Within rev-vdW-DF2//r2SCAN+rVV10, the reaction GeH4(g) → GeH3* + H* (dissociative adsorption) at two neighbouring rebonded atoms at a step's foot (bare Si and bare Si) on clean Si(001)-2×1 with rebonded SB steps (4.73 nm² cell) (remark: not checked against measurements; a structure isn't fully relaxed; its electronic state is in doubt; the steps were kept buckled, though a level form with spins is lower in some methods) is found to have a reaction energy relative to the separated reactants of -2.28 eV.

H transfer from adsorbed H<sub>2</sub>O to adsorbed acac, giving Hacac* + OH*, on Ir(211) (Hacac: acetylacetone (enol), acac: acetylacetonate) was studied in optB88-vdW//rev-vdW-DF2 (remark: not checked against measurements), where its reaction energy for separately adsorbed reactants and products equals -0.14 eV.